Computed values

| Formula | System | Functional | Remark | Result |
|---|---|---|---|---|
| HfO2 with the monoclinic P21/c structure and 6.25% cationic substitution by Si | stress-free, one quasi-random Hf30Si2O64 cell | DFT-LDA | not checked against measurements | ΔE relative to the polar Pca2_1 phase -43.1 meV per formula unit |
| amorphous ternary oxide containing indium and zinc in a mole ratio of 1 to 1 | O atom (bonded to 3 In and 1 Zn; 3.15 Å from the defect) at an O vacancy (charge +2; the missing O was bonded to 4 In; nearest metals In at 2.3 Å, In at 2.3 Å, In at 2.3 Å, In at 2.5 Å and In at 3.3 Å) | HSE06 on r2SCAN geometries | such values missed their lab check; a learned potential made the glass; the structure isn't a minimum in HSE06; includes a lasting rearrangement of the glass | ¹⁷O NMR quadrupolar coupling parameter C_Q -1.48 MHz |
| hydrogenated amorphous silicon carbonitride (SiCN:H) with 21% H (modelled as Si46N32C26H28) | one triplet O2 molecule, at one cell's lowest site, centred 2.15 Å from the nearest atom of the undisturbed glass, closest contact O to H 2.10 Å | r2SCAN on r2SCAN+rVV10 geometries | not checked against measurements; the glass is a bond-switching model; the search can miss sites where the gas takes an electron or reacts; for the intact gas, which may also react with the glass | E_sol (vs. free gas, < 0 if bound) 0.21 eV |
| polar o-phase of Hf0.75Zr0.25O2 (Pca2₁) | stress-free, one quasi-random Hf24Zr8O64 cell, uniform polarization reversal with the polar and spacer layers swapping roles | GGA-PBEsol | the same calculation in r2SCAN+rVV10 missed its lab check; another path to the same state is lower; real films switch at far lower fields | intrinsic coercive field from the maximum slope of the switching path, forward 16.9 MV/cm; backward intrinsic coercive field (maximum-slope estimate from the switching path) 16.8 MV/cm |
| amorphous InGaZnO4 of low density (4.75 g/cm³) | In atom (with a share of the trapped electrons; neighbours O at 2.13, 2.20, 2.25 and 2.26 Å; nearest metal Zn at 2.61 Å; 2.6 Å from the defect) at interstitial H (charge -1; as a hydroxyl; nearest metals Zn at 2.3 Å, Ga at 2.3 Å, In at 2.6 Å, In at 2.8 Å and In at 2.8 Å) | HSE06 ΔSCF on r2SCAN geometries | not checked against measurements; a learned potential made the glass; it may ionize in a larger cell; metals trap two of the electrons, and in HSE06 such forms are almost never as stable as charge +1; includes a lasting rearrangement of the glass; without the cell's charged background, about 0.2 eV higher per unit of positive charge | ΔE_B(In 3d) with respect to the pristine-film In average -0.83 eV |
| the reaction Cu(C2H5)* + H* → Cu* + C2H6* on Al-terminated θ-CuAl2(001) | - | optB88-vdW//rev-vdW-DF2 | the same calculation in rev-vdW-DF2 missed its lab check; a lower minimum lies just before the saddle | activation barrier with respect to the separately adsorbed reactants 0.75 eV |
| WOF2_ads → WF2_ads + O_ads on silicon-terminated tetragonal WSi2(112) | - | harmonic transition-state theory on optB88-vdW//rev-vdW-DF2 | the same calculation in rev-vdW-DF2 missed its lab check on barriers | decadic logarithm of the forward rate coefficient in s⁻¹ at 200 °C 6.2; decadic logarithm of the forward rate coefficient in s⁻¹ at 300 °C 7.4; decadic logarithm of the forward rate coefficient in s⁻¹ at 400 °C 8.2; log10 of the reactive sticking probability at 300 °C 0.0 |
| the reaction CHCHCHCHC* → CCHCHCHC* + H* on Ru(0001) | - | harmonic transition-state theory on r2SCAN+rVV10//rev-vdW-DF2 | the same calculation in rev-vdW-DF2 missed its lab check on barriers | decadic logarithm of the forward rate coefficient in s⁻¹ at 200 °C 12.4; decadic logarithm of the forward rate coefficient in s⁻¹ at 300 °C 12.5; decadic logarithm of the forward rate coefficient in s⁻¹ at 400 °C 12.7; log10 of the reverse reaction rate per site in s⁻¹ at unit coverages and 300 °C 7.9 |